First-principles data

* Fm-3m TiN(100) on C2/m Ga4GeO8(20-1): r2SCAN+rVV10 (remark: this method failed a lab check: work of separation) W_sep 0.856 J m-2
* single-layer InSe contacted by RuO₂ (110): r2SCAN+rVV10 work per unit area to rigidly separate the interface 0.385 J m-2, monolayer–substrate separation 2.27 Å, contact work function 5.46 eV, vacuum level change (sheet-covered minus bare surface) -0.256 eV
* HfTaC₂ (Fd3̄m): r2SCAN theoretical band gap E_g 0.00 eV
* ZnCdSe (Zn fraction 0.375)/Zn₀.₅Mg₀.₅Se₀.₈₁₂₅Te₀.₁₈₇₅ heterojunction on InP(001): HSE06 + spin-orbit coupling conduction band step from Zn₀.₃₇₅Cd₀.₆₂₅Se to Zn₀.₅Mg₀.₅Se₀.₈₁₂₅Te₀.₁₈₇₅ 0.787 eV, valence band step from Zn₀.₅Mg₀.₅Se₀.₈₁₂₅Te₀.₁₈₇₅ to Zn₀.₃₇₅Cd₀.₆₂₅Se 0.102 eV, theoretical bandgap of Zn₀.₃₇₅Cd₀.₆₂₅Se 1.62 eV, theoretical bandgap of Zn₀.₅Mg₀.₅Se₀.₈₁₂₅Te₀.₁₈₇₅ 2.51 eV
* Pt₃Hf/HfO₂ stack: r2SCAN (remark: a learned potential made the glass) electrode work function (WF) after interface cleavage 4.39 eV, unrelaxed W_ad 2.33 J m-2
* Cr(110) on C-ended WC(0001) (tungsten carbide structure): r2SCAN+rVV10 W_sep 7.33 J m-2, work of adhesion (capped at twice the metal surface energy) 6.27 J m-2, Young's contact angle 0 °, equilibrium interfacial distance d_0 1.29 Å
* potassium in copper at 500 K: r2SCAN grain-boundary segregation free energy ΔG_seg -1.82 eV, E_seg at the most stable site -1.99 eV, volume misfit of the solute atom 16.7 Å³
* LiBr (100) deposited on Ag₂ZnSnS₄ (001): r2SCAN+rVV10 W_sep 0.460 J m-2, smallest cross-interface atomic separation 2.90 Å, interfacial dipole energy 0.107 eV
* CaAgAs (0001) deposited on Cu₃AsS₄ (010): r2SCAN+rVV10 W_sep 1.03 J m-2, smallest cross-interface atomic separation 2.39 Å, interfacial dipole energy -2.43 eV
* CrO₂ (100) deposited on Te (101̄0): r2SCAN+rVV10 smallest cross-interface atomic separation 2.86 Å, interfacial dipole energy 1.49 eV
* film of hexagonal MoTe₂ (0001) on Ba₂TiO₄ (010): r2SCAN+rVV10 with HSE06 band edges valence band step from Ba₂TiO₄ to MoTe₂ 0.829 eV, conduction band step from Ba₂TiO₄ to MoTe₂ -3.73 eV
* film of La₂O₂S (011̄1) on Ca₃WO₆ (001): r2SCAN+rVV10 with HSE06 band edges valence band step from Ca₃WO₆ to La₂O₂S 1.21 eV, conduction band step from Ca₃WO₆ to La₂O₂S 0.674 eV
* Pmmn TaNi3(100) on F-43m AlSb(111)B, fit 3: r2SCAN+rVV10 with HSE06 band edges (remark: this method failed a lab check: a barrier's change between two metals on one substrate) E_c − E_F at the interface 1.08 eV, E_F − E_v at the interface 0.477 eV
* Heusler Ni₂TiIn: PBEsol shear modulus of elasticity 51 GPa, elastic modulus 138 GPa
* film of Te₄O₉ (0001) on WS₂ (0001): r2SCAN+rVV10 with HSE06 band edges valence band step from WS₂ to Te₄O₉ -2.02 eV, conduction band step from WS₂ to Te₄O₉ 0.0933 eV
* monoclinic ZrO₂ (111̄) deposited on BaS₃ (001): r2SCAN+rVV10 W_sep 0.640 J m-2, smallest cross-interface atomic separation 2.62 Å, interfacial dipole energy -0.442 eV
* PbMg₂O₄ (P4₁22): r2SCAN average volume per atom 12.2 A^3/atom
* KAlF₄ (001) deposited on TlAlF₄ (001): r2SCAN+rVV10 W_sep 0.658 J m-2, smallest cross-interface atomic separation 2.64 Å, interfacial dipole energy -0.778 eV
* Pnma CaZrO3(001) on Cmc21 Sr2Nb2O7(010): r2SCAN+rVV10 with HSE06 band edges valence band step from Sr₂Nb₂O₇ to CaZrO₃ 0.504 eV, conduction band step from Sr₂Nb₂O₇ to CaZrO₃ 2.08 eV
* MgPd₂(101) surface (I4/mmm): r2SCAN surface energy per unit area 1.48 J m-2
* F-43m CdTe(110) on P21/c Ag2SiS3(001), fit 2: r2SCAN+rVV10 W_sep 0.321 J m-2, smallest cross-interface atomic separation 2.59 Å, interfacial dipole energy -0.454 eV
* single-layer SnO contacted by Ag (111): r2SCAN+rVV10 work per unit area to rigidly separate the interface 0.815 J m-2, monolayer–substrate separation 2.53 Å, contact work function 4.53 eV, vacuum level change (sheet-covered minus bare surface) -0.957 eV
* film of hexagonal BN (0001) on KGa₃ (110): r2SCAN+rVV10 with HSE06 band edges valence band step from KGa₃ to BN -3.55 eV, conduction band step from KGa₃ to BN 1.45 eV
* P63/mmc La(0001) on P63mc GaN(0001)B, fit 2: r2SCAN+rVV10 smallest cross-interface atomic separation 2.62 Å, interfacial dipole energy 0.342 eV
* film of CdF₂ (111) on MoO₃ (100), lattice match 2: r2SCAN+rVV10 with HSE06 band edges valence band step from MoO₃ to CdF₂ -0.113 eV, conduction band step from MoO₃ to CdF₂ 1.91 eV
* Pm-3m FeCo(110) on Fd-3m ZnAl2O4(110): r2SCAN+rVV10 smallest cross-interface atomic separation 1.84 Å, interfacial dipole energy 0.0515 eV
* SnO₂ (101) deposited on FeSe₂ (001): r2SCAN+rVV10 W_sep 1.29 J m-2, smallest cross-interface atomic separation 1.82 Å, interfacial dipole energy 1.37 eV
* R-3m KPrO2(10-14) on R-3m RbNdO2(10-14): r2SCAN+rVV10 with HSE06 band edges (remark: 4f levels left out) valence band step from RbNdO₂ to KPrO₂ 0.0294 eV, conduction band step from RbNdO₂ to KPrO₂ 0.265 eV
* film of AlGaN₂ (010) [wurtzite (10-10)] on 4H SiC (101̄0): r2SCAN+rVV10 with HSE06 band edges valence band step from SiC to AlGaN₂ -1.13 eV, conduction band step from SiC to AlGaN₂ 0.116 eV
* CsPaN₂ (I4̄2d): r2SCAN mass density 6.39 g cm⁻³, E_coh 5.19 eV atom⁻¹
* single-layer GeSe contacted by Cu (100): r2SCAN+rVV10 (remark: the sheet didn't stay whole) work per unit area to rigidly separate the interface 1.33 J m-2, monolayer–substrate separation 2.33 Å, contact work function 4.63 eV, vacuum level change (sheet-covered minus bare surface) -0.258 eV
* Ti₂GaC (101̄0) deposited on SnO₂ (110): r2SCAN+rVV10 (remark: this method failed a lab check: work of separation) W_sep 2.13 J m-2